Formula  Symmetry  Case  Method  Result
tetragonal zinc phosphide  -  -  PET-OMat-S (machine-learned potential)  lowest q = 0 optical phonon frequency ν_opt (minus sign if imaginary) 17.11 cm⁻¹
TiHfMg₂O₆  I4mm  -  DFT-PBEsol  lowest q = 0 optical phonon frequency ν_opt (minus sign if imaginary) -169.1 cm⁻¹; average high-frequency dielectric constant 3.974; n_avg (long-wavelength limit, mean over directions) 1.994; birefringence (n_e − n_o) -0.025
Zn₃PbS₄  P3m1  constrained to the CdZn₃S₄ lattice  MACE-MPA-0 (machine-learned potential)  lowest q = 0 optical phonon frequency ν_opt (minus sign if imaginary) -26.35 cm⁻¹
W₂Nb₃Si₃  P6₃/mcm  -  MACE-MPA-0 (machine-learned potential)  lowest q = 0 optical phonon frequency ν_opt (minus sign if imaginary) 70.55 cm⁻¹